Compound, System, Functional, Remark, Harmonic wavenumber [cm-1]
hydrogen-terminated Si(001) 2×1 surface, "gain peak (mostly the scissor of BH2 bonded to Ge and Si) in the infrared difference spectrum (after less before, reacting groups only, field normal to the surface, 20 cm-1 line width) of the step BH3(g) + H* → BH2* + H2(g) (at a surface Ge atom next to Si), in-plane cell area of 2.4 nm²", r2SCAN+rVV10, the product may have lower forms, 1084